Simulation summary

With MACE-MPA-0 (machine-learned potential), we obtain for NiIrRu₂ (Pmm2, orthorhombic) a bulk modulus of 302 GPa.

With r2SCAN, we obtain for ScHgRbF₆ (P312, trigonal) (-2.4% uniaxial strain along [11-20]) a volume of 19.2 Å³/atom.

With r2SCAN, we obtain for Pb₅CdS₂Se₄ (P1, triclinic) an energy of formation of -0.67 eV/atom.

Calculations on ordered GaAs₀.₄Sb₀.₆ (R-3m, rhombohedral) (on the lattice of In5As2Sb3) with r2SCAN (remark: doubtful: this method may have relaxed the cell to another structure than the given one) yield a lowest optical phonon at the zone centre (negative if imaginary) of -70.82 cm⁻¹.

Calculations on LaSbO4 (Cmmm) with r2SCAN yield a mean electron mass of 0.39 m_e.

Calculations on Hg₄Cd₂STe₅ (P3m1, trigonal) with LDA (remark: doubtful: it includes the strain energy of another functional's geometry) yield an energy of formation of -0.20 eV/atom.

With r2SCAN, we obtain for Al₂GaInN₄ (R-3m, rhombohedral) (+2% biaxial strain in the (0001) plane, other dimensions held) an energy relative to the unstrained cell of 14.18 meV/atom and a mean in-plane stress, positive in tension of 11.55 GPa.

With PBEsol, we obtain for W₂NbVC₂ (Pm, monoclinic) (remark: without LO-TO splitting) a top optical phonon of 728 cm-1.

Calculations on WP2 (C2/m) (-1.5% biaxial strain in the (100) plane) with HSE06 yield a density of states within about 0.2 eV of the Fermi level of 0.167 states/eV per atom, an energy relative to the unstrained cell of 8.980 meV/atom and a mean in-plane stress, positive in tension of -6.837 GPa.

Calculations on W3Al4 (I4/mmm) with HSE06 yield a volume of 15.3 Å³/atom.

Calculations on ordered HfSi₀.₅Ge₀.₅ (Pmn2₁, orthorhombic) with HSE06 yield a longitudinal speed of sound in a polycrystal of 4.968 km/s, a transverse speed of sound in a polycrystal of 2.855 km/s and an elastic Debye temperature of 363.1 K.

Calculations on AgCu₃Cs₄ (Pmm2, orthorhombic) with r2SCAN yield a highest zone-centre vibration of the computed cell of 214.8 cm⁻¹.